Computed values

surface-hydroxylated m-HfO2(-111) (2.3 OH_t and 2.3 OH_br per nm²), surface Hf atom (bonded to 6 O and H, and to C of the adsorbate; 1.8 Å below the adsorbate-free surface's top heavy atom) beside the adsorbed product of the step O-H* + Hf(MeCp)2Me(OMe) → O-Hf(MeCp)Me(OMe)* + MeCpH, areal coverage of 0.76 per square nanometer | r2SCAN ΔSCF on r2SCAN+rVV10 geometries (remark: its lab check passed, but had no case like this; its calibration, in a metal, may not carry over; the product may have lower forms; less sure for a transition metal in a compound) | Hf 4f7/2 core-electron binding energy (CEBE) from the adsorbate-free substrate's vacuum level on a scale anchored to one measured line 21.47 eV
α-cristobalite SiO2(101) with 4.9 single silanols per nm², Hf atom (in C12H30HfN3; bonded to 3 N, and to 2 O of the surface) of the adsorbed product of the step O-H* + Hf(NEt2)4 → O-Hf(NEt2)3* + HNEt2, coverage 0.61 per nm² | HSE06 ΔSCF on r2SCAN+rVV10 geometries (remark: its lab check passed, but had no case like this; its calibration, in a metal, may not carry over; the product may have lower forms; less sure for a transition metal in a compound) | Hf 4f7/2 core-electron binding energy (CEBE) from the adsorbate-free substrate's vacuum level on a scale anchored to one measured line 20.88 eV